Q: What does r2SCAN give for Cu4SnP10 in R3m, no. 160?
A: The refractive index for light polarized perpendicular to the c axis is 3.830 and the refractive index for light polarized along the c axis is 3.686.

Q: What does r²SCAN+rVV10 give for Cr4GeTe8 in F-43m?
A: The phonon cutoff frequency is 248 cm^-1, the average phonon wavenumber is 137 cm^-1, the Debye temperature from the mean phonon frequency is 263 K, the widest phononic band gap is 38 cm^-1, the zero-point vibrational energy (ZPVE) is 25.5 meV/atom and the mass-specific isochoric heat capacity at 298 K is 0.238 J g⁻¹ K⁻¹.

Q: What does r2SCAN give for C5H9N2O8Tb in C2221?
A: The powder SHG coefficient is 0.24 pm/V, the d_max for E(2ω) ∥ E(ω) is 0.33 pm/V and the Miller δ is 0.075 pm/V.

Task: estimate the r2SCAN result for stannite-type Cu2FeGeSe4.
Answer: mass-specific isochoric heat capacity at 298 K 0.331 J g⁻¹ K⁻¹

Q: What does HSE06 + SOC give for electrons in Ag2Al2Te3Se in C2?
A: The max. power factor/τ (T = 300 K) is 1.6 ×10¹⁰ W/(m K² s), the max. power factor/τ (T = 600 K) is 4.9 ×10¹⁰ W/(m K² s) and the max. power factor/τ (T = 900 K) is 14 ×10¹⁰ W/(m K² s).

Q: What does r2SCAN give for YNi2Ge2 in I4/mmm, no. 139 (remark: without LO-TO splitting)?
A: The ω_max(Γ) is 260 cm^-1.

Task: estimate the r2SCAN result for Zn2TeO5 in C2/c.
Answer: ωLO,max 779 cm^-1

Task: estimate the HSE06 + SOC result for valence-band holes in iridium tribromide in C2/m, no. 12.
Answer: max. power factor/τ (T = 300 K) 20 ×10¹⁰ W/(m K² s), max. power factor/τ (T = 600 K) 26 ×10¹⁰ W/(m K² s) and max. power factor/τ (T = 900 K) 26 ×10¹⁰ W/(m K² s)

Task: estimate the HSE06 + SOC result for electrons in CsHS2O6F2 in C2/c.
Answer: Seebeck coefficient (1e+18 cm⁻³ doping, 300 K) -416 uV/K, Seebeck coefficient (1e+19 cm⁻³ doping, 300 K) -224 uV/K and Seebeck coefficient (1e+20 cm⁻³ doping, 300 K) -75 uV/K

Task: estimate the r2SCAN result for Ba2ZrTiO6 in Fm-3m (at 300 K).
Answer: cubic anharmonicity of the forces at classical thermal amplitudes as a percentage of the harmonic term 13, Γ_4ph as a percentage of Γ_total for heat-carrying phonons 12 and off-diagonal contribution to lattice thermal conductivity in percent 11

Task: estimate the r²SCAN+U result for rhodonite (manganese(II) metasilicate) (at a temperature of 300 K).
Answer: phonon thermal conductivity 2.1 W m⁻¹ K⁻¹, kL (no isotope scattering) 2.1 W m⁻¹ K⁻¹, κ_lat (grain size 100 nm) 1.8 W m⁻¹ K⁻¹, lattice thermal diffusivity αL 0.85 mm²/s, ρc_v 2.44 MJ/(m³ K) and mode-heat-capacity-weighted average anharmonic linewidth as a percentage of frequency 3.0

Q: What does HSE06 + SOC give for valence-band holes in Sn2Nb2O7 in C2/m, no. 12?
A: The Seebeck coefficient (1e+18 cm⁻³ doping, 600 K) is 597 uV/K, the Seebeck coefficient (1e+19 cm⁻³ doping, 600 K) is 399 uV/K, the Seebeck coefficient (1e+20 cm⁻³ doping, 600 K) is 210 uV/K and the Seebeck coefficient (1e+21 cm⁻³ doping, 600 K) is 72 uV/K.

Task: estimate the r2SCAN result for AgHgF4 in I4/mcm, no. 140 (at a temperature of 300 K).
Answer: frequency at 50% cumulative lattice thermal conductivity for 100 nm grains 49 cm^-1 and frequency at 90% cumulative lattice thermal conductivity for 100 nm grains 233 cm^-1

Q: What does r²SCAN+rVV10 give for Ge3TeSe2 in P3m1, no. 156 (at a temperature of 600 K)?
A: The phonon thermal conductivity is 1.1 W m⁻¹ K⁻¹, the kL (no isotope scattering) is 1.1 W m⁻¹ K⁻¹, the κ_lat (grain size 100 nm) is 1.0 W m⁻¹ K⁻¹, the lattice thermal diffusivity αL is 0.66 mm²/s, the ρc_v is 1.70 MJ/(m³ K) and the mode-heat-capacity-weighted average anharmonic linewidth as a percentage of frequency is 6.9.

Task: estimate the r2SCAN result for CuAl2-type iron distannide.
Answer: phonon free energy at 50 K 24 meV/atom, phonon free energy at 100 K 19 meV/atom, phonon free energy at 200 K -3 meV/atom, phonon free energy at 298 K -38 meV/atom, phonon free energy at 600 K -186 meV/atom and phonon free energy at 1000 K -443 meV/atom

Q: What does r²SCAN+U and HSE06 give for CuNi2(PO4)2 in P2_1/c, no. 14?
A: The static k value is 6.6.

Q: What does r2SCAN give for Mg2InTaO6 in R3 (remark: signs depend on the cell's orientation)?
A: The piezoelectric charge coefficient d11 is -1.7 pC/N, the piezoelectric charge coefficient d14 is 2.8 pC/N, the piezoelectric charge coefficient d15 is 7.8 pC/N, the piezoelectric charge coefficient d22 is 2.4 pC/N, the piezoelectric charge coefficient d31 is -0.5 pC/N and the piezoelectric charge coefficient d33 is -0.5 pC/N.

Task: estimate the r2SCAN result for Ba2CaMgAl2F14 in C2/c (at 300 K).
Answer: median mean free path of heat carriers 14 nm, median group velocity vg of the heat carriers 2.3 km s⁻¹ and median relaxation time τ of the heat carriers 5.1 ps

Task: estimate the HSE06 + SOC result for holes in AgZnInTe3 in Cm.
Answer: max. power factor/τ (T = 300 K) 6.0 ×10¹⁰ W/(m K² s), max. power factor/τ (T = 600 K) 18 ×10¹⁰ W/(m K² s) and max. power factor/τ (T = 900 K) 30 ×10¹⁰ W/(m K² s)

Task: estimate the r2SCAN result for α-silver vanadium trioxide.
Answer: optical dielectric constant 4.96, ε_ion 4.24, index of refraction (n) 2.23, linear birefringence 0.245, normal-incidence reflectivity from ε∞ 0.145 and electronic polarisability 9.80 Å³ per formula unit

Task: estimate the r2SCAN result for A-site-ordered perovskite SrCu3Sn4O12 (at a temperature of 600 K).
Answer: frequency at 50% cumulative lattice thermal conductivity for 100 nm grains 90 cm^-1 and frequency at 90% cumulative lattice thermal conductivity for 100 nm grains 236 cm^-1

Q: What does r²SCAN + SOC give for conduction-band electrons in lithium platinate in C2/m, no. 12?
A: The max. power factor/τ (T = 300 K) is 8.8 ×10¹⁰ W/(m K² s), the max. power factor/τ (T = 600 K) is 24 ×10¹⁰ W/(m K² s) and the max. power factor/τ (T = 900 K) is 35 ×10¹⁰ W/(m K² s).

Task: estimate the r²SCAN + SOC result for Ba3P4 in Fdd2, no. 43 (remark: The undoped crystal's own electrons and holes change the coefficient by 10 μV/K or more up to 10¹⁸ per cm³ at 600 K and up to 10¹⁹ at 900 K, and the second set's often at heavier doping and lower temperature too. Those values, of which some even have their sign reversed, hang on the gap, and on giving electrons and holes the same relaxation time. r2SCAN usually makes a gap too narrow. HSE06 gives these bands a gap of 1.09 eV).
Answer: electrical conductivity per relaxation time σ/τ of the undoped material at 300 K 3e-06 ×10¹⁸ per Ω m s, electrical conductivity per relaxation time σ/τ of the undoped material at 600 K 0.0064 ×10¹⁸ per Ω m s and electrical conductivity per relaxation time σ/τ of the undoped material at 900 K 0.12 ×10¹⁸ per Ω m s

Task: estimate the r2SCAN result for ErNiGa in Pnma.
Answer: electron–phonon coupling constant λ 0.50, percentage of the electron-phonon coupling constant λ from the three lowest branches 33 %, superconducting transition temperature neglecting 4f magnetic moments 0.70 K, Tc (anisotropic gap, no 4f moments) 0.75 K, McMillan Tc neglecting 4f magnetic moments 0.83 K and Tc (Allen-Dynes, no 4f moments) 0.85 K